formula; space group; case; functional; remark; result
Ni2Sn3; P63/mmc; (0001) surface, film 6.2 angstroms in thickness; PBEsol; -; near-Fermi-level density of states (DOS, window half-width ≈ 0.2 eV) 0.582 states/eV per atom
Ti2Ru4PtAl3; R3m; (11-20) surface, film 4.3 angstroms in thickness; r²SCAN; -; near-Fermi-level density of states (DOS, window half-width ≈ 0.2 eV) 0.709 states/eV per atom
Hf2TaNi; P4/mmm; (110) surface, 8.8 Å film; r2SCAN+rVV10; -; near-Fermi-level density of states (DOS, window half-width ≈ 0.2 eV) 1.111 states/eV per atom
SrLaAg2Ge2; P-3m1; -; r2SCAN+SOC; -; near-Fermi-level density of states (DOS, window half-width ≈ 0.2 eV) 0.577 states/eV per atom
ThSi2-type USi2; -; -; PBEsol; -; near-Fermi-level density of states (DOS, window half-width ≈ 0.2 eV) 1.690 states/eV per atom
Ir6Al2B; -; (111) slab, thickness: approx. 9 Å, indexing: ordered cell, substitution: In for outermost Al; HSEsol; -; near-Fermi-level density of states (DOS, window half-width ≈ 0.2 eV) 0.591 states/eV per atom
Ti3TaSn2; P-3m1; (10-10) surface, film 16.1 angstroms in thickness; r2SCAN+SOC; -; near-Fermi-level density of states (DOS, window half-width ≈ 0.2 eV) 0.817 states/eV per atom
Cu3Ge; P63/mmc; (0001) surface, film 12.5 angstroms in thickness; vdW-DF2; -; near-Fermi-level density of states (DOS, window half-width ≈ 0.2 eV) 0.295 states/eV per atom
ZrCoNiZn; F-43m; (1 1 0) surface, film 4.2 angstroms in thickness; HSE06; doubtful; near-Fermi-level density of states (DOS, window half-width ≈ 0.2 eV) 0.488 states/eV per atom
MgCoB; P4/nmm; (1 0 1) surface, film 11.9 angstroms in thickness; PBEsol; -; near-Fermi-level density of states (DOS, window half-width ≈ 0.2 eV) 0.436 states/eV per atom
ScMoC2; -; (11-20) slab, thickness: approx. 8 Å, indexing: ordered cell, substitution: Lu for outermost Sc; HISS; -; "near-Fermi-level density of states (DOS, window half-width ≈ 0.2 eV) 0.115 states/eV per atom; degree of spin polarisation around E_F 98.67 %; largest local spin magnetic moment μ_spin 0.882 Bohr magnetons"
In2SbSe; P4/mmm; (1 1 0) surface, film 5.9 angstroms in thickness; r²SCAN; -; near-Fermi-level density of states (DOS, window half-width ≈ 0.2 eV) 0.292 states/eV per atom